Calculated properties

| Formula | Case | Functional | Remark | Calculated band gap E_g [eV] |
|---|---|---|---|---|
| SnPtTe4 | sheet | RPBE | doubtful: the gap is so narrow that the bands may be crossed or inverted | 0.10 |